With HSE06 hybrid DFT, we obtain for TlPbF3 [R3m] an assured complexity factor of the holes in HSE06 of 1.1, an assured density-of-states mass of the holes in HSE06 of 1.99 mₑ, a complexity factor of the electrons in HSE06 of 3, an electron mass in HSE06, in the lightest direction of 0.76 mₑ, an electron mass in HSE06, in the heaviest direction of 1.25 mₑ and a least vertical distance from the electrons' band to the next, near its edge, in HSE06 of 0.51 eV.

Calculations on CaPbSe2 [R-3m] with HSE06 hybrid DFT yield an assured complexity factor of the holes in HSE06 of 0.9, an assured density-of-states mass of the holes in HSE06 of 0.27 mₑ, a complexity factor of the electrons in HSE06 of 1.1, an electron mass in HSE06, in the lightest direction of 0.19 mₑ, an electron mass in HSE06, in the heaviest direction of 0.61 mₑ and a least vertical distance from the electrons' band to the next, near its edge, in HSE06 of 1.4 eV.

With HSE06 hybrid DFT, we obtain for chalcopyrite ZnGeP2 an assured complexity factor of the holes in HSE06 of 1.2, an assured density-of-states mass of the holes in HSE06 of 0.49 mₑ, a complexity factor of the electrons in HSE06 of 4.2, an electron mass in HSE06, in the lightest direction of 0.30 mₑ, an electron mass in HSE06, in the heaviest direction of 0.45 mₑ and a least vertical distance from the electrons' band to the next, near its edge, in HSE06 of 0.00 eV.

Calculations on Tl8CaO5 [R-3m] (carriers: both) with HSE06 hybrid DFT yield an assured complexity factor of the holes in HSE06 of 5.6, a least vertical distance from the holes' band to the next, near its edge, in HSE06 of 0.16 eV and a mean mass of the heavier carrier in HSE06 of 0.97 mₑ.

With HSE06 hybrid DFT, we obtain for chalcopyrite ZnSnP2 [I-42d] an assured complexity factor of the holes in HSE06 of 1.9, an assured density-of-states mass of the holes in HSE06 of 0.76 mₑ, a complexity factor of the electrons in HSE06 of 0.9, an electron mass in HSE06, in the lightest direction of 0.12 mₑ, an electron mass in HSE06, in the heaviest direction of 0.12 mₑ and a least vertical distance from the electrons' band to the next, near its edge, in HSE06 of 0.25 eV.

Calculations on PbF2 [Fm-3m] with HSE06 hybrid DFT yield an assured complexity factor of the holes in HSE06 of 7.6, an assured density-of-states mass of the holes in HSE06 of 14.82 mₑ, a complexity factor of the electrons in HSE06 of 4.4, an electron mass in HSE06, in the lightest direction of 0.80 mₑ, an electron mass in HSE06, in the heaviest direction of 0.80 mₑ and an assured complexity factor of the electrons in HSE06 of 4.4.

With HSE06 hybrid DFT, we obtain for LiZnInAsP [P3m1] an assured complexity factor of the holes in HSE06 of 1.0, an assured density-of-states mass of the holes in HSE06 of 0.45 mₑ, a complexity factor of the electrons in HSE06 of 0.9, an electron mass in HSE06, in the lightest direction of 0.10 mₑ, an electron mass in HSE06, in the heaviest direction of 0.15 mₑ and a least vertical distance from the electrons' band to the next, near its edge, in HSE06 of 0.73 eV.